Computed values

With r2SCAN+rVV10, we obtain for TaSe (space group R-3m) a shear modulus μ of 28 GPa and a modulus of elasticity of 72 GPa. Calculations on Mg20Sb13 (space group R-3m) with r2SCAN+rVV10 yield a theoretical density of 3.54 g/cm3, a formation energy with respect to competing phases of 118 meV per atom and a cohesion energy of 2.57 eV per atom. Calculations on the Fe7Co11 (001) surface (space group P4/mmm) with r²SCAN yield an adsorption energy E_ads of O at the r2SCAN level of -0.96 eV. Calculations on PtAl7F24 (space group C2/m) with r2SCAN0 yield a heat of formation of -3.63 eV per atom.